crystal & space group & method & static dielectric constant \\
\hline
HfLi$_{4}$O$_{6}$Pt & C2, no. 5 & PBEsol & 20 \\